Q: What does HSE06 on r2SCAN+rVV10 geometries give for a coherent, periodic (001) multilayer of perovskite-phase SrTiO3 and SrZrO3 (alternating 2 and 2 cation planes, zero stress) (remark: not checked against measurements)?
A: The formation energy relative to 0.5 perovskite SrTiO3 + 0.5 perovskite SrZrO3 is 62.3 meV per formula unit.